a-InZnO (In:Zn = 1:1), Zn atom (bonded to 4 O; 3.30 Å from the defect) at an O vacancy (charge +2; the missing O was bonded to 3 In; nearest metals In at 1.9 Å, In at 2.1 Å, In at 2.6 Å, Zn at 2.9 Å and Zn at 3.3 Å) / LAK on r2SCAN geometries (remark: such values missed their lab check; a learned potential made the glass; the sign means little, as η is near 1) / ⁶⁷Zn quadrupolar coupling constant C_Q: 15.9 MHz
an O vacancy with added N near the interface of amorphous Al2O3 on bixbyite In2O3(001), 4.7 Å into the bixbyite In2O3 from interface 1 / TASK (remark: one site in one model; shallow levels aren't counted) / thermodynamically stable charge state q at EF = Ev of bixbyite In2O3: 3 e / ground-state defect charge q for εF at the conduction-band minimum of In2O3 (bixbyite): -1 e
CH3C(O)CHC(CH2)O_ad → CH3CCHC(CH2)O_ad + O_ad on the (010) facet of ScSi terminated by both Sc and Si (axis lengths c < a < b) / RPBE//rev-vdW-DF2 (remark: the program warned about an electronic state; the surface itself rearranges) / activation barrier relative to the adsorbed reactant: 1.66 eV
Al(CH3)2* + MoO2I2* → Al(CH3)2I* + MoO2I* on Mo(321) / RPBE//rev-vdW-DF2 (remark: this method puts whole depositions too far uphill) / surface reaction energy ΔE, each adsorbate in its own cell: 0.62 eV
gas-phase dissociative ionization e⁻ + Sc(SiMe3)Cl2 → ScCl2 + SiMe3⁺ + 2 e⁻ / PBE0-D3(BJ)//ωB97X-D3(BJ) (remark: not checked against measurements) / Eth (thermochemical, 0 K): 8.54 eV
Li2PdIn [F-43m], r2SCAN structure / PBEsol + Boltzmann transport with a constant relaxation time (remark: the same calculation in r2SCAN missed its lab check on Hall coefficients for a constant mean free path; the mean Hall coefficient's sign depends on the scattering that is assumed) / ordinary RH at 295 K (low-field limit, negative if electron-like): 0.633 ×10⁻¹⁰ m³/C
anatase TiO2 [I41/amd], Al on Ti's site, charge +1, spin 1, about Cs symmetry, nucleus: Al with 6 O at 1.87 to 2.06 Å, part of the defect, 1.98 Å from the atom with the most spin / r2SCAN on HSE06 geometries (remark: a lower, rearranged state exists; the sign means little, as η is near 1) / quadrupole coupling constant CQ(²⁷Al): 4.00 MHz
isolated neutral Ni–Hf atom pair, lowest electronic state found, relative to the separate atoms / scalar-relativistic ωB97M-V (remark: not checked against measurements; lacks spin-orbit coupling, which matters here) / two-body interaction energy at 1.6 Å separation: 4.015 eV / two-body interaction energy at 1.8 Å separation: 0.076 eV / two-body interaction energy at 2 Å separation: -1.209 eV
gas-phase reaction RuCpMe(CO)2 → RuMe(CO)2 + Cp / ωB97M-V//PBE0-D3(BJ) (remark: not checked against measurements; unsure, as CCSD(T) disagrees) / ΔH_diss(298 K) of the bond: 414.7 kJ/mol / Gibbs free energy change of the reaction at 298 K and 1 bar: 347 kJ/mol / Gibbs free energy change of the reaction at 500 K and 1 bar: 302 kJ/mol / Gibbs free energy change of the reaction at 700 K and 1 bar: 257 kJ/mol
pseudomorphic Ir overlayer on Nb(100) / r2SCAN+rVV10 (remark: this method missed its lab check on wetting) / film growth energy per atom for ML 1 with unstrained bulk metal as the reference (negative sign = wetting): -1.02 eV / energy change per atom on transferring metal from its unstrained bulk to monolayer 2: 1.05 eV / energy change per atom on transferring metal from its unstrained bulk to monolayer 3: 0.44 eV / Δγ for the first monolayer, bulk-metal reference: -1.51 J m⁻² / −E_ads per atom for the first monolayer, relative to free atoms (positive = bound): 8.60 eV / energy per atom to bury the first monolayer beneath the top substrate layer: 0.30 eV
electron-impact polar dissociation of Cu(O2CH) gas to O2CH⁻ + Cu⁺ / CCSD(T)//ωB97X-D3(BJ) (remark: not checked against measurements) / Eth (thermochemical, 0 K): 8.03 eV
Mg and Ti co-doped wurtzite AlN (16.7% and 16.7% of cation sites, respectively), (0001) film at +2% biaxial strain, one quasi-random Al32Mg8Ti8N48 cell, single domain / PBEsol (remark: not checked against measurements) / second-order elastic constant C11: 289 GPa / second-order elastic constant C12: 121 GPa / second-order elastic constant C13: 118 GPa / second-order elastic constant C33: 168 GPa / second-order elastic constant C44: 104 GPa
clean CoSi2(111) terminated by a Si-Co-Si trilayer, butanethiol adsorbed, 1.10 nm² cell / rev-vdW-DF2//r2SCAN+rVV10 (remark: not checked against measurements) / E_ads of the molecule (negative = bound): -1.11 eV
adsorbate-free α-Al2O3(0001), ordered monolayer of the thiol C11H24OS (R-SH → RS* + H*, R = 11-hydroxyundecyl, H* on a surface anion), 5.11 molecules per nm², 1 per cell / rev-vdW-DF2 / gauche defect count of the molecular tails: 0 per cell / average number of bonds anchoring the adsorbate to the surface: 1 per molecule / adsorbate–substrate bond distance r(S–Al): 2.22 Å
clean RuAl(110) surface, C atom (bonded to H, 2 C and Ru; one of 4 alike) of intact adsorbed (benzene)(1,3-cyclohexadiene)ruthenium, coverage 1.00 per nm² / r2SCAN on r2SCAN+rVV10 geometries (remark: partly dissociated, with a bond stretched by over 18%; at best metastable, as a reacted form is lower) / Bader effective charge of carbon in the ground state: -0.11 e / C Bader charge (core-hole state, incl. hole charge): -1.21 e / extra electrons in the adsorbate's Bader volumes with the core hole relative to the ground state (overestimate of charge transfer): 0.85 / peak-to-peak variation of the initial-state carbon 1s shift among like atoms: 0.37 eV
N substituting for one Ta atom in the first layer of the Ta(110) surface, N relaxes off the site / BEEF-vdW on rescaled rev-vdW-DF2 geometries (remark: the same calculation in rev-vdW-DF2 missed its lab check on pure metals) / substitution energy E_sub with NH3 gas minus 3/2 H2 as the N reservoir and solid Ta as the Ta reservoir: -0.52 eV / energy change on moving the impurity to this site from an equivalent site 4.6 Å below the surface: -1.53 eV
polar Pca2₁ HfO2 with cation-site fractions of 3.12% Sc and 3.12% Ta, stress-free, one quasi-random Hf30ScTaO64 cell, uniform polarization reversal through the tetragonal structure / r2SCAN+rVV10 / mean anion displacement between the two polarization states, relative to the cations: 0.572 Å / path-averaged Z* per anion: -1.95 e
InGaZnO4 quenched into the amorphous state at 270 K ps⁻¹, O atom (bonded to 1 In and 3 Zn; 3.31 Å from the defect) at an O vacancy (charge 0; the missing O was bonded to 2 In and 1 Ga; nearest metals Ga at 1.7 Å, In at 2.0 Å, In at 2.5 Å, Zn at 2.9 Å and In at 3.0 Å) / LAK on r2SCAN geometries (remark: such values missed their lab check; a learned potential made the glass) / ¹⁷O quadrupolar coupling constant C_Q: 1.74 MHz
a-InGaZnO (In:Ga:Zn = 10:1:1), O atom (bonded to 4 In; 3.41 Å from the defect) at an O vacancy (charge 0; the missing O was bonded to 4 In; nearest metals In at 1.9 Å, In at 2.1 Å, In at 2.3 Å, In at 2.3 Å and In at 3.4 Å) / r²SCAN (remark: not checked against measurements; a learned potential made the glass; with the core hole its sign may differ) / initial-state chemical shift of the O 1s binding energy from its mean in the defect-free film: -0.12 eV / initial-state O 1s core-level binding energy shift relative to the same atom in the defect-free structure: -0.09 eV
gas-phase dissociation BMe(OEt) → B(OEt) + CH3 / CCSD(T)//ωB97X-D3(BJ) (remark: not checked against measurements) / bond dissociation energy at 0 K: 2.28 eV
H2O on the hydroxylated (0001) surface of hexagonal La2O3 carrying 10.0 OH groups per nm², coverage 0.83 per nm², intact / RPA+rSE@PBEsol//r2SCAN+rVV10 (remark: not checked against measurements; one of several forms of this termination; the surface is metastable, as it has a lower form) / adsorption energy E_ads (negative = exothermic): -0.86 eV
a shorted capacitor of wurtzite Al0.67Sc0.33N (0001) between Rh(111) electrodes, 8 cation planes thick, ordered alloy with zigzag chains of the rarer cation, fcc Rh strained to fit the film, abrupt single-domain model / r2SCAN+rVV10 (remark: not checked against measurements) / zero-field surface-normal polarization of the local structure at mid-thickness (layered hexagonal P6₃/mmc phase taken as P = 0): 106.8 μC/cm² / D-field in the middle of the film: 107.0 μC/cm² / out-of-plane strain at the film centre with respect to bulk constrained to the same in-plane lattice: 0.1 % / mean cation–anion relative polar displacement along the plane normal in the bulk: 0.50 Å
tetragonal (P42/nmc) Hf0.5Zr0.5O2 co-doped with 12.5 at.% Al and 12.5 at.% Ta (cation basis), stress-free, one quasi-random Hf12Zr12Al4Ta4O64 cell / r2SCAN+rVV10 (remark: not checked against measurements; the tetragonal cell is distorted, and is tetragonal only on average) / pseudocubic short-axis length: 5.010 Å / intermediate axis length of the pseudocubic unit cell: 5.041 Å / longest edge of the pseudocubic cell: 5.228 Å
gas-phase reaction V(NEtMe)4 → VH(NEtMe)3 + MeN=CHMe / transition-state theory on PBE0-D3(BJ) (remark: not checked against measurements) / base-10 logarithm of the high-pressure limiting rate constant (in s⁻¹) at 200 °C: -10.4 / base-10 logarithm of the high-pressure limiting rate constant (in s⁻¹) at 300 °C: -6.3 / base-10 logarithm of the high-pressure limiting rate constant (in s⁻¹) at 400 °C: -3.4